Compound; Space group; Method; Remark; E_f [eV/atom]; expt.
HfReSn2S8; C2/m; r2SCAN+D3(BJ); -; -0.80; -
Cu2GaAlS4; I-4; PBEsol; -; -0.73; -
In1 V3; Pm-3n; RPA@r2SCAN; doubtful: it includes the strain energy of another functional's geometry; 0.07; -
N4 Nb1 Ti3; Pmmm; PBEsol; -; -1.74; -
Al2B2AsBi3; C2; SevenNet-0 (machine-learned potential); -; 0.37; -
Co2 Nb1 Zr2; Immm; MACE-MPA-0 (machine-learned potential); -; -0.25; -
C3 Nb5 Ti1; P31m; r2SCAN; -; -0.65; -
ordered Mg0.5Hg0.5S; P-4m2; PBEsol; -; -0.79; -
Ag2 Ca1 Cl4; C2/m; r2SCAN; -; -1.52; -
Ag5 In1; R32; HSE06; -; -0.06; -
B1 K1 O2; I-42d; LDA; doubtful: it includes the strain energy of another functional's geometry; -2.47; B1 K1 O2 (R-3c): formation enthalpy -981.6 kJ/mol (298.15 K)
Bi2 Sr3; P-3m1; HSE06; -; -1.03; -
Sr2SeF2; I4/mmm; PBEsol; doubtful: two programs disagree under PBEsol; -3.16; -
HfTaRh2; P-1; PET-OMat-S (machine-learned potential); -; -0.64; -
C1 N3 Ti1 W3; Amm2; PBEsol; -; -0.72; -
Cd2YBiO6; R3; vdW-DF-cx; -; -1.87; -